Computed values

Q: What does r2SCAN+rVV10, for the best-conducting or the mean polarisation give for CoYC [No. 131]?
A: The energy ħω_pl of the lowest plasma resonance (highest-conductivity or mean polarisation) is 16.16 eV.

Task: estimate the r2SCAN result for Zr₂CAs [No. 194].
Answer: mean atomic volume 16.5 Å^3/atom

Task: estimate the a calculation of masses (PBEsol's bands fitted to HSE06's, with spin-orbit coupling) result for InTlI₂ [No. 166] (carriers: electrons).
Answer: n-type DOS effective mass m_d* at the HSE06 level 0.60 m₀, assured conduction-band density of states effective mass at the HSE06 level 0.28 m₀, smallest HSE06 direct gap between the first and second conduction bands near the band edge 1.15 eV and HSE06-calculated limited DOS effective mass of electrons 0.28 m₀

Q: What does HSE06 give for ZrO₂ [No. 57]?
A: The theoretical bandgap is 5.49 eV.
Experiment gives ZrO2 (phase not stated) a band gap of 5.7 eV (approximate).